DFT results

When HfTiZnIn in P4mm is calculated with PBEsol+DMFT, the largest long-lived d-shell local moment in the paramagnetic state is 0.516 μ_B, the instantaneous d-shell moment (maximum over sites) is 1.755 μ_B and the quasiparticle mass enhancement is 1.322.
When Ti4SiO in #10 is calculated with HSE06, the calculated E_gap is 0.00 eV.